Formula  Symmetry  Functional  Remark  Average electron effective mass [m0]
NaBrF6  R-3m  PBEsol  doubtful  2.74